Crystal	Symmetry	Method	Remark	Result
Nb₃WCN₂	Imm2	r²SCAN	-	R at 589 nm 58.45 %; RI at 589 nm 3.765; RI at 193 nm 1.887; k at 193 nm 2.080
MoZrCN	P4mm	GGA-PBEsol	doubtful: two programs disagree under PBEsol	R at 589 nm 54.34 %; k at 589 nm 3.008